| crystal | system | theory | remark | valence band maximum relative to the vacuum above [eV] | conduction band minimum relative to the vacuum above [eV] |
|---|---|---|---|---|---|
| 5-layer stack of WS2 in AbA BcB CaC AbA BaB stacking | registry given bottom first, anions in caps | optB86b-vdW | not checked against measurements | -5.374 | -4.294 |